r2SCAN+rVV10 predicts that tricarbonyl(trimethylenemethane)ruthenium adsorbed on a full inhibitor layer of diethyl disulfide (bound by Et2S2 → 2 C2H5S*; 2.8 per nm²) on bare TiN(100) (1.78 nm² cell) (remark: its electronic state is in doubt) has a shortest C–H distance between the molecule and an inhibitor (C in the molecule, H in the inhibitor) of 2.74 Å, a height of the precursor Ru atom above the topmost heavy atom of the undisturbed layer of 3.0 Å and a total Bader charge of the adsorbed molecule of 0.00 e.

r2SCAN+rVV10 gives (cyclopentadienyl)trimethoxohafnium adsorbed on a full inhibitor layer of acetic acid (bound by AcOH → C2H3O2* + ½ H2; 6.7 per nm²) on bare copper(111) (1.48 nm² cell) a shortest C–H distance between the molecule and an inhibitor (C in the molecule, H in the inhibitor) of 2.59 Å, a height of the precursor Hf atom above the topmost heavy atom of the undisturbed layer of 3.6 Å and a total Bader charge of the adsorbed molecule of 0.00 e.